DFT results

FN3Ta2 [Amm2], partner: Cu(001) by r2SCAN+rVV10 => work of adhesion to Cu(001) (r2SCAN+rVV10) 0.39 J m⁻², Wad/W_coh with Cu(001) (r²SCAN+rVV10) 0.09, Cu(001) interface energy σ_int from r2SCAN+rVV10 2.12 J m⁻²
Sc2Ti5B8C3 [P-3m1], partner: Cu(001), face: (1 1 0) by r2SCAN+rVV10 => work of adhesion to Cu(001) (r2SCAN+rVV10) 3.67 J m⁻²